trirutile-type Al2O6Te by r2SCAN+rVV10 -> wavenumber of the most intense infrared band in the 770–1250 cm⁻¹ region 791 cm^-1, fraction of the full-spectrum IR intensity in the strongest line between 770 and 1250 cm⁻¹ 1 %, IR intensity of the strongest mode between 770 and 1250 cm⁻¹ 44 km/mol per formula unit, total IR intensity per unit volume between 770 and 1250 cm⁻¹ 0.51 km/mol per Å³
Ge3O25P6Si2 (P-31c) by r²SCAN -> formation energy per atom -2.33 eV/atom
rubidium niobate (P4mm) by r2SCAN+rVV10 -> formation energy per atom -2.76 eV/atom
lanthanum dioxymonocyanamide (Fmm2) by HSE06 -> theoretical smallest direct band-gap energy E_g,dir 4.07 eV
NbW3 (P4/mmm) by PBEsol, quasi-harmonic to first order -> α_L (directional mean, 300 K, PBEsol) 4.6 10⁻⁶/K, linear thermal expansivity α averaged from 300 K to 1000 K using the PBEsol functional 4.8 10⁻⁶/K, thermodynamic Gruneisen parameter γ_th from PBEsol at room temperature 1.59
ErCuSi (P63/mmc) by GGA-PBEsol -> direction-averaged CLTE (PBEsol, full QHA, T = 300 K) 8.8 10⁻⁶/K
CInNi3 (Pm-3m), wavelength: 633, thickness: 10 by GGA-PBEsol -> color coordinate b* 10, C* 11, total solar absorptance of a smooth, flat surface 53 %, luminous transmittance in daylight (10 nm film) 41 %, hyperbolic window width ΔE 0.00 eV, difference in reflectivity between polarization directions at a wavelength of 633 nm 0 points
Be4S5Zn (Imm2) by r²SCAN -> theoretical E_gap 3.31 eV